Computed values

formula, symmetry, system, method, mean radial shift ⟨Δr⟩ of the defect's first neighbours (negative if inward) [Å], displacement d_max of the most displaced host atom [Å]
ordered Ge₀.₁Si₀.₉, R3m, "point defect Si_Ge⁰, 40-atom supercell", DFT (r2SCAN), -0.030, 0.037
double perovskite barium magnesium rhenium oxide, -, "point defect V_Ba⁰, 30-atom supercell", DFT (PBE), 0.038, 0.105
ordered Ge₀.₉Si₀.₁, Cm, "point defect V_Ge⁰ (site 6 of 9), 30-atom supercell", DFT (PBE), -0.295, 0.323
Fe₂WB₃, Amm2, "point defect V_W⁰, 36-atom supercell", DFT (PBE), -0.092, 0.120